First-principles data

## luzonite Cu<sub>3</sub>AsS<sub>4</sub>, point defect Sn<sub>As</sub>, substituted fraction x = 1/4
r²SCAN results
lattice constant a: 5.280 Å
lattice constant c: 10.56 Å
mean distance from the doped site to its 4 nearest neighbours: 2.413 Å
change in volume per atom: 1.550 %

## KNaTeBr<sub>6</sub> in P312, trigonal, neutral point defect Li<sub>i</sub>, calculated in a cell of 27 atoms
DD-RSH-CAM results
calculated widest gap near the Fermi level: 2.334 eV
net spin moment of the cell: 1 μB
largest spin moment on one atom: 0.176 μB

## Zr<sub>4</sub>Rh<sub>4</sub>Sb<sub>3</sub>As in P-43m, cubic
PET-MAD-S 1.6 (machine-learned potential) results
bulk modulus: 136 GPa

## Pb3SeTe2 in Immm, (001) surface, 13.4 Å film
LAK results
electron affinity: 3.9 eV

## In<sub>3</sub>N<sub>2</sub>P in P1, triclinic
PBE0 results
remark: doubtful
calculated widest gap near the Fermi level: 0.394 eV
calculated gap between filled and empty levels: 0.394 eV

## La<sub>2</sub>CuZn<sub>4</sub>Al<sub>3</sub> in P-4m2, tetragonal, point defect Cd<sub>Al</sub> (4-fold site), 16.7% Cd doping
r2SCAN+rVV10 results
density of states within about 0.4 eV of the Fermi level: 0.478 states/eV per atom

## CaMgCu<sub>2</sub>P<sub>2</sub>(11-20) in P-3m1, trigonal, 5.9 Å thick film
PBEsol results
ionization potential: 4.0 eV

## Mn<sub>6</sub>ZnGeN<sub>2</sub> in P4/mmm, tetragonal
r2SCAN+rVV10 results
density of states within about 0.4 eV of the Fermi level: 0.524 states/eV per atom
spin polarisation near the Fermi level: -52.43 %
largest spin moment on one atom: 3.268 μB